Calculated properties

crystal & space group & case & functional & cleaving energy [J/m2] \\
\hline
2H-molybdenum(IV) telluride & P6$_{3}$/mmc, no. 194 & two-dimensional crystal, layer count 1 & LDA & 0.24 \\